Computed values

With r2SCAN+U, we obtain for orthorhombic CuPd<sub>3</sub>O<sub>4</sub> (#69) a formation energy of -0.71 eV atom⁻¹.
With PBEsol, we obtain for tetragonal TaNi<sub>4</sub>H<sub>4</sub> (#87) a formation energy of -0.16 eV atom⁻¹.
Calculations on cubic Cu<sub>4</sub>TiSe<sub>4</sub> (#215) with HSE06 yield a formation energy of -0.65 eV atom⁻¹.
With r2SCAN+rVV10, we obtain for Cd2Ni3O8 (C2/m) a formation energy of -1.11 eV atom⁻¹.
With PBEsol, we obtain for tetragonal ZrNbC (#129) a formation energy of -0.58 eV atom⁻¹.
With r2SCAN, we obtain for AuInSiTe4 (C2) a formation energy of -0.19 eV atom⁻¹.
Calculations on orthorhombic BaBe<sub>2</sub>Si<sub>2</sub>O<sub>7</sub> (#31) with r2SCAN yield a formation energy of -3.16 eV atom⁻¹.
Calculations on orthorhombic Zr<sub>2</sub>TiN<sub>4</sub> (#62) with r2SCAN yield a formation energy of -1.72 eV atom⁻¹.
Calculations on rhombohedral Hf<sub>2</sub>ONCl<sub>2</sub> (#160) with r2SCAN yield a formation energy of -2.37 eV atom⁻¹.
Calculations on NaBa2Ir (Cmcm) with optB86b-vdW yield a formation energy of -0.03 eV atom⁻¹.
With r2SCAN, we obtain for tetragonal Bi<sub>2</sub>GaO<sub>6</sub> (#136) a formation energy of -1.22 eV atom⁻¹.
Calculations on hexagonal InNb<sub>6</sub>N<sub>3</sub> (#194) with r2SCAN yield a formation energy of -0.83 eV atom⁻¹.
Calculations on Y2Re3In (P63/mmc) with r2SCAN yield a formation energy of -0.19 eV atom⁻¹.
With r2SCAN, we obtain for monoclinic MnFeNi<sub>2</sub>B<sub>4</sub> (#6) a formation energy of -0.28 eV atom⁻¹.
Calculations on SiPS (Pnma) with r2SCAN yield a formation energy of -0.37 eV atom⁻¹.
Calculations on Ti6Os5Zn (P4/mmm) with PBEsol yield a formation energy of -0.62 eV atom⁻¹.
As measured, ZnMoO4 (P-1) has a formation enthalpy of -1139.7 kJ/mol. Calculations on tetragonal ZnMoO<sub>4</sub> (#82) with r2SCAN yield a formation energy of -1.94 eV atom⁻¹.
With r2SCAN, we obtain for hexagonal Ba<sub>3</sub>Nb<sub>6</sub>Si<sub>4</sub>O<sub>26</sub> (#189) a formation energy of -3.10 eV atom⁻¹.
With r2SCAN+rVV10, we obtain for tetragonal Be<sub>2</sub>SiS<sub>4</sub> (#82) a formation energy of -0.99 eV atom⁻¹.
Calculations on monoclinic RbVCl<sub>6</sub> (#15) with r2SCAN+rVV10 yield a formation energy of -1.57 eV atom⁻¹.
With r2SCAN, we obtain for HfTiMoC3 (P-3m1) a formation energy of -0.75 eV atom⁻¹.
With r2SCAN, we obtain for orthorhombic Sc<sub>6</sub>SbS<sub>4</sub> (#63) a formation energy of -1.77 eV atom⁻¹.
Calculations on orthorhombic BaSr<sub>3</sub>Cu<sub>2</sub>O<sub>6</sub> (#25) with r2SCAN yield a formation energy of -2.27 eV atom⁻¹.
With r2SCAN+rVV10, we obtain for tetragonal MgCd<sub>2</sub>Sb<sub>6</sub> (#98) a formation energy of -0.10 eV atom⁻¹.